Computed values

* LiMoO3 [Cc]: r²SCAN+U V/N 10.2 Å³ per atom
* Ba2MgMn2Zn5Ge2As2 [I4/mmm]: r2SCAN meta-GGA crystal density 5.84 g/cm³, E$_{hull}$ (compound itself excluded from the hull) 69 meV per atom, atomization energy per atom 2.87 eV atom⁻¹, DOS at E$_{F}$ 0.12 per eV per atom
* yttrium silver palladium oxide (YAg$_{3}$PdO$_{4}$) [R3]: r2SCAN meta-GGA crystal density 6.87 g/cm³, E$_{hull}$ (compound itself excluded from the hull) 96 meV per atom, atomization energy per atom 4.38 eV atom⁻¹
* magnesium indium molybdenum oxide (MgInMoO$_{4}$) [Imma], start: HSE06: spin-polarised G0W0@HSE06 onset of empty d states above E$_{C}$ in HSE06-based G0W0 1.93 eV
* bismuth zinc zirconium oxide (Bi$_{2}$ZnZrO$_{6}$) [P2$_{1}$/c]: r²SCAN+rVV10 V/N 13.6 Å³ per atom
* Sc$_{3}$Si$_{4}$Bi$_{3}$ [P2/m]: r²SCAN+rVV10 crystal density 6.33 g/cm³, E$_{hull}$ (compound itself excluded from the hull) 64 meV per atom, atomization energy per atom 4.43 eV atom⁻¹, DOS at E$_{F}$ 0.33 per eV per atom
* NaTaWN4 [P-1]: r²SCAN+rVV10 heat of formation -0.84 eV atom⁻¹
* tantalum manganese boride (TaMnB$_{2}$) [Pnma]: r2SCAN meta-GGA heat of formation -0.57 eV atom⁻¹
* scandium magnesium platinum phosphide (Sc$_{3}$MgPtP$_{5}$) [P3m1]: r²SCAN+rVV10 crystal density 4.65 g/cm³, E$_{hull}$ (compound itself excluded from the hull) 165 meV per atom, atomization energy per atom 5.02 eV atom⁻¹, DOS at E$_{F}$ 0.24 per eV per atom
* intermetallic CoRhIr$_{2}$ [P4mm]: r2SCAN meta-GGA crystal density 17.01 g/cm³, atomization energy per atom 6.05 eV atom⁻¹, DOS at E$_{F}$ 0.89 per eV per atom
* copper palladium selenide (Cu$_{2}$Pd$_{3}$Se$_{4}$) [P2$_{1}$]: r2SCAN meta-GGA crystal density 7.56 g/cm³, atomization energy per atom 3.65 eV atom⁻¹, DOS at E$_{F}$ 0.098 per eV per atom; vs measured: Cu2Pd3Se4 (jagueite, P21/c): density 8.02 g/cm³ (natural, slightly Ag-bearing, X-ray density)
* BiSi$_{2}$Se$_{6}$ [P$\bar{1}$]: r²SCAN+rVV10 crystal density 4.82 g/cm³, E$_{hull}$ (compound itself excluded from the hull) 50 meV per atom, atomization energy per atom 3.56 eV atom⁻¹
* yttrium scandium telluride (YScTe$_{3}$) [C2/c]: r²SCAN+rVV10 crystal density 5.34 g/cm³, E$_{hull}$ (compound itself excluded from the hull) 6 meV per atom, atomization energy per atom 4.77 eV atom⁻¹
* C15 YFe2 [Fd-3m]: r2SCAN meta-GGA V/N 16.6 Å³ per atom
* platinum titanium nitride (PtTi$_{4}$N$_{3}$) [R$\bar{3}$m]: r2SCAN meta-GGA shear modulus 114.6 GPa, elastic modulus 299 GPa
* half-Heusler MnCoSb [F-43m]: r2SCAN meta-GGA shear modulus 61 GPa, elastic modulus 153 GPa